Simulation summary

## lithium barium silver arsenide LiBa2AgAs2 (P-6m2)
N12 results
lowest ω_opt(Γ) (< 0 if imaginary): 61.29 cm⁻¹

## Ge7Si (P-4m2), +2% uniaxial strain along [100], other dimensions held
PET-OMAD-S (machine-learned potential) results
lowest ω_opt(Γ) (< 0 if imaginary): 68.28 cm⁻¹

## calcium nickel oxide CaNiO (P42/mmc)
DFT-PBEsol results
lowest ω_opt(Γ) (< 0 if imaginary): -107.9 cm⁻¹

## FSe2 (C2/m)
SevenNet-l3i5+D3(BJ) (machine-learned potential) results
lowest ω_opt(Γ) (< 0 if imaginary): 28.52 cm⁻¹

## rock-salt ClTl (Fm-3m), (110) biaxial strain, ε = -1%
PET-OMat-S (machine-learned potential) results
lowest ω_opt(Γ) (< 0 if imaginary): 60.98 cm⁻¹

## intermetallic InSnBi (I4mm)
DFT-PBEsol results
lowest ω_opt(Γ) (< 0 if imaginary): 42.43 cm⁻¹

## Cd2Hg2S2SeTe (P4/mmm)
PET-MAD-S 1.6 (machine-learned potential) results
lowest ω_opt(Γ) (< 0 if imaginary): -27.68 cm⁻¹

## intermetallic BaYCu2Sn2 (P-3m1)
PET-MAD-S 1.6 (machine-learned potential) results
lowest ω_opt(Γ) (< 0 if imaginary): 54.06 cm⁻¹

## intermetallic Hf2FeIn (P4/mmm)
DFT-PBEsol results
lowest ω_opt(Γ) (< 0 if imaginary): 56.97 cm⁻¹

## intermetallic Zr2MnNi2 (Immm)
MACE-MPA-0 (machine-learned potential) results
lowest ω_opt(Γ) (< 0 if imaginary): 127.4 cm⁻¹

## intermetallic TiTaRh5Pt (Pmm2)
DFT-PBEsol results
lowest ω_opt(Γ) (< 0 if imaginary): 117.4 cm⁻¹

## ordered Mo0.5W2.5Ta (Pm)
MACE-MPA-0 (machine-learned potential) results
lowest ω_opt(Γ) (< 0 if imaginary): 134.7 cm⁻¹

## LiSc4Ru2 (R-3m)
DFT-r2SCAN results
lowest ω_opt(Γ) (< 0 if imaginary): 93.14 cm⁻¹

## O6PPtTl (P312)
MACE-MPA-0 (machine-learned potential) results
lowest ω_opt(Γ) (< 0 if imaginary): 93.89 cm⁻¹

## CSi (P-3m1)
PET-OMAD-S (machine-learned potential) results
lowest ω_opt(Γ) (< 0 if imaginary): 154.2 cm⁻¹

## Pt2Si (Fm-3m)
DFT-r2SCAN results
lowest ω_opt(Γ) (< 0 if imaginary): 162.3 cm⁻¹

## intermetallic Mg2Pt9Ru (P4/mmm)
PET-OMat-S (machine-learned potential) results
lowest ω_opt(Γ) (< 0 if imaginary): 52.70 cm⁻¹

## full-Heusler MnNi2Sb
PET-OMat-S (machine-learned potential) results
lowest ω_opt(Γ) (< 0 if imaginary): 124.3 cm⁻¹

## iron indium germanide Fe6InGe (P4/mmm)
PET-OMat-S (machine-learned potential) results
lowest ω_opt(Γ) (< 0 if imaginary): 108.0 cm⁻¹

## calcium lead sulfide CaPb4S5 (I4/m)
PET-OMat-S (machine-learned potential) results
lowest ω_opt(Γ) (< 0 if imaginary): 47.74 cm⁻¹

## Ge2O8SiSn (Cmmm)
MACE-MPA-0 (machine-learned potential) results
lowest ω_opt(Γ) (< 0 if imaginary): 160.8 cm⁻¹

## intermetallic PdAuAg2In6 (P2)
MACE-MPA-0 (machine-learned potential) results
lowest ω_opt(Γ) (< 0 if imaginary): 25.99 cm⁻¹

## GaIn3N3Sb (Amm2)
DFT-HSE06 results
lowest ω_opt(Γ) (< 0 if imaginary): 59.75 cm⁻¹

## C6H16ClN (P31c), under an applied pressure of 2 GPa
r²SCAN+D3(BJ) results
lowest ω_opt(Γ) (< 0 if imaginary): 42.55 cm⁻¹